N_O in low-density a-InGaZnO<sub>4</sub> (4.75 g/cm³), parent site O, CN = 3: Ga (1.82 Å), In (2.15 Å), In (2.16 Å) / HSE06 (remark: a learned potential made the glass; not checked against measurements, and a related check on crystals missed; the RPA puts such levels lower in energy; one site in one model) / transition level (+/−) below E<sub>c</sub> 1.32 eV
c-[C(CHC)CHCHCHCH]* → CHCHCHC(CH)CHC* on Ru(0001) / rev-vdW-DF2 / d(C–C) at the saddle point for the bond being cleaved 1.99 Å / absolute value of the transition-state imaginary frequency, frozen slab 428 cm^-1 / Bader charge on the adsorbate in the transition state (net) -1.10 e / zero-point energy correction to the forward activation energy -0.08 eV
O vacancy in the vicinity of the a-InGa<sub>3</sub>Zn<sub>2</sub>O<sub>8</sub>/a-HfO<sub>2</sub> interface, 2.6 Å into the amorphous InGa3Zn2O8 from interface 2, total charge 0, reaction: the O vacancy + H2 → 2 H on its cations / RPBE (remark: one path at one site in one model; the H2 is bound to the site; not checked against measurements) / ΔE‡ (forward) 0.44 eV / reverse barrier 1.01 eV / energy of reaction (final minus initial state) -0.56 eV
HfZrO<sub>4</sub> (HZO) (Pc), pair made of a missing O atom and a Mg substitutional on Hf, polar o-phase, (001) planes stacked Hf/Zr/Hf/Zr, q = 0, O site with 2 × d(Hf–O) of 2.04–2.13 Å and 1 × d(Zr–O) of 2.17 Å / r²SCAN (remark: such values missed their lab check) / O 1s E<sub>B</sub>(defective) − E<sub>B</sub>(pristine) in the initial-state picture for an atom 3.8 Å from the defect centre 0.02 eV / O 1s E<sub>B</sub>(defective) − E<sub>B</sub>(pristine) in the initial-state picture for an atom 5.0 Å from the defect centre 0.29 eV
surface decomposition of TaHCl<sub>4</sub>* to TaCl<sub>4</sub>* + H* on the Al termination of Al<sub>3</sub>Ta(110) / RPBE//rev-vdW-DF2 (remark: this method puts whole depositions too far uphill; the program warned about an electronic state) / ΔE of reaction with adsorbates at infinite separation -0.03 eV
(21-30)-oriented 180° domain wall in LiI with the wurtzite structure, IDB* model, kink interval 2½ cells, step mechanism: kink motion, biaxial strain (in the plane perpendicular to the polarization axis): -3% / r²SCAN (remark: not checked against measurements) / domain wall formation energy (DWE) 35.6 mJ/m² / areal energy barrier for rigid domain-wall motion by one step 26.1 mJ/m² / ΔP (across the wall) 48.6 μC/cm²
free-standing HfO<sub>2</sub> slab (parent phase: polar orthorhombic Pca21, orientation: (111), cation layers: 4), bare slab, polar direction along c / r2SCAN+rVV10 (remark: the same calculation in HSE06 missed its lab check; the k-mesh can miss a band edge) / bulk-based ionization potential (IP) of the positive polar face 6.52 eV / ionisation energy from the bulk band edge (polarisation's negative face) 8.28 eV
pristine TiN(100), reaction [C4H7O]* + HfCl4 → Cl* + [C4H7O]HfCl3* at a full inhibitor layer of butanal (bound by butanal → C4H7O* + ½ H2; 5.6 per nm²), less one molecule per cell,, 1.78 nm² surface unit cell / rev-vdW-DF2//r2SCAN+rVV10 (remark: not checked against measurements; in the adsorbed product the ligand only bridges to the surface) / reaction energy from the separated reactants to the adsorbed products -1.59 eV
strontium-doped tetragonal HfO<sub>2</sub> (space group P42/nmc) with Sr on 3.12% of its cation sites and compensating vacancies on 1.56% of its O sites, film constrained in plane to the (111) net of the polar phase, biaxially strained by +3%, own lowest-energy orientation, alloy modeled by one Hf<sub>31</sub>SrO<sub>63</sub> SQS / LDA (remark: the same calculation in r2SCAN+rVV10 missed its lab check; the tetragonal cell is distorted, and is tetragonal only on average) / film energy relative to the polar orthorhombic phase (Pca2_1) film 7.3 meV per formula unit
defect-free O site near the all-amorphous interface of SiO<sub>2</sub> on InGaZnO<sub>4</sub>, 3.3 Å into the amorphous InGaZnO4 from interface 1, total charge +1, reaction: O-H → H on another O, sought towards the channel's middle / HSE06 (remark: one path at one site in one model; may include a change elsewhere in the stack; the products have a lower arrangement; not checked against measurements) / reverse barrier 0.46 eV / energy of reaction (final minus initial state) -0.12 eV
bare tungsten(110) versus amorphous SiO<sub>2</sub>, OH coverage 4.1 nm⁻², initial uptake of trichloro(cyclopentadienyl)hafnium after the inhibitor acetic acid (100 Pa; a full layer wherever it stays), p<sub>precursor</sub> = 10 Pa / transition-state theory on r2SCAN+rVV10 (no better than guessing on published processes) (remark: this method missed its lab check on sticking probabilities; first steps on ideal surfaces, not a film's selectivity; one patch of a glass that a learned potential made; the limits are for a further step that takes 1 s or no time; the slab has a lower form; this approach missed its lab check on selectivity; uptake on SiO2 may be too high; uptake on W(110) is rough) / lower bound on log10 of the ratio of uptake rates, W(110) to SiO<sub>2</sub>, at 150 °C -23.3 / lower bound on log10 of the ratio of uptake rates, W(110) to SiO<sub>2</sub>, at 250 °C -21.2 / upper limit of log10(R_W(110)/R_SiO<sub>2</sub>) for uptake at 150 °C -16.2 / upper limit of log10(R_W(110)/R_SiO<sub>2</sub>) for uptake at 250 °C -13.0
LiCu<sub>2</sub>Si (Fm-3m) / PBEsol + Boltzmann transport with electron-phonon scattering (remark: the same calculation in r2SCAN missed its lab check) / resistivity due to electron-phonon scattering at 295 K 5.13 μΩ cm / electron mean free path at 295 K, ρλ/ρ<sub>ph</sub> 17.6 nm
a 5-atom Ag cluster on bare Si(100), with buckled dimers (p(2×2)), unreacted with the surface / PBEsol (remark: the same calculation in r2SCAN+rVV10 missed its lab check) / energy of the heaped or upright form less the flat-lying form 0.89 eV
surface step Mo(CH<sub>2</sub>CHCHCH<sub>2</sub>)* + O* → Mo* + CH<sub>2</sub>CHCH(CH<sub>2</sub>)O* on the Mo(110) surface / optB88-vdW//rev-vdW-DF2 (remark: this method puts whole depositions too far uphill) / ΔE of reaction with adsorbates at infinite separation 1.91 eV
reaction Ni(acac)2(g) + 2 SiH4(g) → NiSi2(s) + 3 C2H2(g) + 4 CO(g) + 8 H2(g), acac: acetylacetonate / ωB97M(2) with measured sublimation enthalpies and rev-vdW-DF2's formation energy of the solid (remark: the same calculation in ωB97M-V missed its lab check) / heat of reaction at 298 K (ΔH) 9.50 eV
bare Co(0001), reaction Hf(NMe2)4 → C8H23HfN4* + H* (by C-H scission; Hf(NMe2)4 = tetrakis(dimethylamido)hafnium) at a full inhibitor layer of acetic acid (bound by AcOH → C2H3O2* + ½ H2; 6.8 per nm²), 1.47 nm² cell, gas at 10 Pa / transition-state theory on optB88-vdW//r2SCAN+rVV10 (remark: not checked against measurements; a product has no bond to the surface, and might desorb; the inhibitors move aside, over an unknown barrier; with estimated vibrations) / lg(k<sub>rev</sub>/s⁻¹), T = 250 °C 4.0
N vacancy close to the Al<sub>0.25</sub>Ga<sub>0.75</sub>N(0001)/Al<sub>2</sub>O<sub>3</sub> interface, interface 1: Al<sub>2</sub>O<sub>3</sub> on the (0001) Ga-terminated face of Al<sub>0.25</sub>Ga<sub>0.75</sub>N, site 1.5 Å into the Al<sub>0.25</sub>Ga<sub>0.75</sub>N, 1 Al + 3 Ga bonded / HSE06 (remark: one site in one model; a metastable level; the defect moves or rebonds away from this site; not converged with the cell's size; this method missed its lab check) / (+2/+1) charge transition level above the VBM of amorphous Al<sub>2</sub>O<sub>3</sub> 1.79 eV / E<sub>C</sub> − E<sub>t</sub> (+2/+1, a-Al<sub>2</sub>O<sub>3</sub>) 3.65 eV
the gas-phase dissociative electron attachment e⁻ + MgCl(NH2) → MgCl + NH2⁻ / CCSD(T)//ωB97X-D3(BJ) (remark: not checked against measurements) / thermochemical onset at 0 K 2.87 eV
clean (111) facet of Cu, reaction HfCl4 → HfCl3* + Cl* at a full inhibitor layer of (dimethylamino)dimethyl(octyl)silane (bound by SiMe2(nOct)(NMe2) → SiC12H28N* + ½ H2; 1.3 per nm²), less one molecule per cell,, 1.48 nm² surface unit cell / rev-vdW-DF2//r2SCAN+rVV10 (remark: not checked against measurements) / transition-state level, with the zero of energy at the separated reactants -0.97 eV / barrier height measured from the adsorbed state 0.21 eV / E<sub>TS</sub>(inhibited) − E<sub>TS</sub>(uninhibited), each at its best site -0.34 eV / reaction energy from the separated reactants to the adsorbed products -0.99 eV
clean (110) facet of W, reaction Zr(NMe2)4 → Zr(NMe2)3* + NMe2* (Zr(NMe2)4 = tetrakis(dimethylamido)zirconium) at a full inhibitor layer of butanethiol (bound by BuSH → C4H9* + S* + ½ H2; 2.7 per nm²), 1.48 nm² surface unit cell / optB88-vdW//r2SCAN+rVV10 (remark: not checked against measurements; from a constrained structure, not a true saddle; the inhibitors move aside, over an unknown barrier; the top may be a constrained point on the way into the layer) / transition-state level, with the zero of energy at the separated reactants -0.06 eV / barrier height measured from the adsorbed state 0.91 eV / E<sub>TS</sub>(inhibited) − E<sub>TS</sub>(uninhibited), each at its best site 3.06 eV
ferroelectric LiNbO3 (R3c), Ni on Li's site, with the pure elements as reservoirs / HSE06 (remark: a hybrid suits this metal reservoir poorly; not checked against measurements) / E<sub>form</sub> at the VBM (q = -1) 7.63 eV
B3-type GaN with Y at 4.17% cation-site occupancy, zero external stress, random alloy modelled by one Ga<sub>46</sub>Y<sub>2</sub>N<sub>48</sub> SQS / r2SCAN+rVV10 (remark: the same calculation in HSE06 missed its lab check) / computed band-gap energy (counting any defect levels) 2.21 eV
Ni<sub>3</sub>Si (trinickel silicide) (Pm-3m), nickel-on-silicon-site plus silicon monovacancy pair / RPBE (remark: not checked against measurements; uses lower magnetic states in which it wasn't relaxed) / binding energy (positive if bound) for Si vacancy and Ni on Si's site 0.06 eV
a-InGaZnO (In:Ga:Zn = 4:2:3), In atom (bonded to 5 O; 3.99 Å from the defect) at an O vacancy (charge +2; the missing O was bonded to 2 In, 1 Ga and 1 Zn; nearest metals In at 2.0 Å, Zn at 2.3 Å, Ga at 2.3 Å, In at 2.7 Å and In at 3.4 Å) / r²SCAN (remark: not checked against measurements; a learned potential made the glass; the structure isn't a minimum in HSE06; without the cell's charged background, about 0.2 eV higher per unit of positive charge; with the core hole its sign may differ) / ΔE<sub>B</sub>(In 1s, initial state) with respect to the pristine-film In average -0.07 eV / initial-state ΔBE(In 1s) vs. the same atom without the defect 0.14 eV
wurtzite aluminum nitride, P interstitial, q = -1, defect density 1×10²⁰ cm⁻³, without phonon-carrier scattering, orientational average / HSE06 (partly with r2SCAN force constants) + T-matrix and Boltzmann transport (remark: the same calculation in r2SCAN missed its lab check on dopants that give free carriers; the defect's scattering is probably a little low) / lattice thermal conductivity reduction at room temperature 73 % / Δ(1/κ) at room temperature 8.1 m K/kW
neutral Be atom interacting with a neutral Fe atom in vacuum, lowest-energy state found, separate α and β spatial orbitals / scalar-relativistic r2SCAN / ⟨S²⟩ at 1.4 Å 2.43 / ⟨S²⟩ at 1.5 Å 2.63 / ⟨S²⟩ at 1.6 Å 2.82 / ⟨S²⟩ at 1.8 Å 6.17 / ⟨S²⟩ at 2 Å 6.21
inward diffusion of B at the Si-terminated C54-TiSi2(111) surface, axes a < b < c, 1.5 B atoms/nm², from its most stable site on the surface to that up to 2.15 Å deep / BEEF-vdW + harmonic transition-state theory on rescaled rev-vdW-DF2 geometries and vibrations (remark: not checked against measurements; the clean surface is partly reconstructed) / log10 of the rate coefficient in 1/s at 200 °C 3.6 / log10 of the rate coefficient in 1/s at 300 °C 5.2 / log10 of the rate coefficient in 1/s at 400 °C 6.4
OH-terminated amorphous Al<sub>2</sub>O<sub>3</sub> (7.2 OH nm⁻²), reaction Mo(CO)6 → Mo(CO)5* + CO at a full inhibitor layer of pyridine (bound by pyridine → pyridine*; 0.9 per nm²), at a gas pressure of 10 Pa, in a 1.11 nm² simulation cell / transition-state theory on r2SCAN+rVV10 (remark: not checked against measurements; one patch of a glass that a learned potential made; the slab has a lower form; with estimated vibrations) / log10(net TOF / s⁻¹) at 150 °C, without competing reactions -3.9 / log10(net TOF / s⁻¹) at 250 °C, without competing reactions -3.2 / log10(net TOF / s⁻¹) at 350 °C, without competing reactions -2.7
Si dangling bond with two Ge back bonds and one O back bond near the interface between a HfO<sub>2</sub>/SiO<sub>2</sub> stack and Si<sub>0.75</sub>Ge<sub>0.25</sub>(001) strained to the Si lattice constant, 0.4 Å into the Si0.75Ge0.25 from interface 4, the lower (001) face of Si0.75Ge0.25 against SiO2, total charge 0, reaction: among the atoms of Si• + H2S, a step that breaks Hf-S and forms Si-S and Hf-H / r²SCAN (remark: one path at one site in one model; a more direct path may be much lower; not checked against measurements) / ΔE‡ (forward) 0.60 eV / reverse barrier 0.18 eV
pristine RuAl(110), surface Ru atom (bonded to H, 6 Al and 4 Ru, and to C and Ru of the adsorbate; 0.1 Å above the adsorbate-free surface's top heavy atom) beside intact adsorbed Ru(EtCp)2, θ = 1.00 nm⁻² / r2SCAN+rVV10 (remark: partly dissociated, with a bond stretched by over 18%; at best metastable, as a reacted form is lower) / ruthenium–hydrogen bond length 1.90 Å / shortest Ru–Al bond length 2.57 Å / length of the longest ruthenium–aluminum bond 2.67 Å / length of the shortest ruthenium–ruthenium bond 2.99 Å / longest Ru–Ru bond length 3.05 Å / r(Ru_surf–C_ads) 2.24 Å
surface reaction SiHCl_ads → SiH_ads + Cl_ads on CoSi(100), Co/Si termination / RPBE//rev-vdW-DF2 (remark: not checked against measurements) / ΔE of reaction with adsorbates at infinite separation 0.12 eV
Nb_S defect in a free-standing 2H-MoS<sub>2</sub> monolayer / HSE06 (remark: not checked against measurements) / E<sub>f</sub>(q = 0) relative to bcc Nb and α-S 3.93 eV